Task: estimate the HSE06 ΔSCF on r2SCAN geometries result for an In atom (with a share of the trapped electrons; neighbours O at 2.11, 2.12, 2.15 and 2.42 Å; nearest metal Zn at 2.73 Å; 1.71 Å from the defect) at an O vacancy (charge 0; the missing O was bonded to 2 In and 2 Zn; nearest metals In at 1.7 Å, Zn at 1.9 Å, In at 2.1 Å, Zn at 2.1 Å and Ga at 3.4 Å) in low-density a-InGaZnO₄ model with ρ = 5.24 g·cm⁻³ (remark: not checked against measurements; a learned potential made the glass).
Answer: In 3d chemical shift in binding energy, referenced to the average of all In sites in the defect-free film -0.79 eV